Formula & Symmetry & System & Theory & Result \\
\hline
CaAs2O6 & C2/c & - & r2SCAN & E$_{form}$ -1.86 eV atom⁻¹ \\
(112) LaNi$_{2}$B$_{2}$C surface & I4/mmm & NM calculation & r2SCAN & surface energy 1.31 J m⁻² \\
Ca$_{2}$MgMoO$_{6}$ & R3 & - & r2SCAN & magnetization M 0.00 μB/atom \\
Li$_{4}$Ca$_{4}$Sb$_{3}$As & Pmn2$_{1}$ & - & the study of doping limits (r2SCAN+rVV10, against HSE06's band edges) & Fermi-level limit for hole doping, measured upward from the top of the valence band -0.95 eV; n-type doping limit below the CBM -0.29 eV \\
Cs$_{3}$HgInTeS$_{3}$ & P2$_{1}$/c & - & r2SCAN & incompressibility 16 GPa \\
MgZn$_{4}$Te$_{5}$ & P3m1 & - & r2SCAN+rVV10 & atomic volume 29.1 A^3/atom \\
NbVO$_{5}$ & P4/n & - & r2SCAN+rVV10 & atomic volume 12.8 A^3/atom \\
TiTaWC$_{3}$ & P3m1 & - & r2SCAN & theoretical E$_{g}$ 0.00 eV \\